Calculated properties

Ca5MgS6(010) surface (C2/m), t_film = 11.8 Å | r²SCAN+D4 | surface energy σ: 1.06 J/m^2
YPdGa2(010) surface (Cmcm), t_film = 10.0 Å | r²SCAN+D3(BJ) | surface energy σ: 1.49 J/m^2
MgZn2Te3(100) surface (I-4m2), t_film = 6.5 Å | WC (remark: doubtful: it includes the strain energy of another functional's geometry) | surface energy σ: 0.35 J/m^2
Zn3Sb2(100) surface (P-1), t_film = 4.2 Å | r2SCAN | surface energy σ: 0.34 J/m^2
CdTiTeO6(11-20) surface (P312), t_film = 10.3 Å | HSEsol (remark: doubtful: it includes the strain energy of another functional's geometry) | surface energy σ: 1.25 J/m^2
IrCu3(10-10) surface (P63/mmc), t_film = 4.5 Å | r²SCAN+D3(BJ) | surface energy σ: 2.14 J/m^2
CoAgAl2(110) surface (Fm-3m), t_film = 4.2 Å | PET-OMat-S (machine-learned potential) | surface energy σ: 0.98 J/m^2
Cu2HgGeSe2Te2(110) surface (Fmm2), t_film = 6.0 Å | LDA (remark: doubtful: it includes the strain energy of another functional's geometry) | surface energy σ: 0.71 J/m^2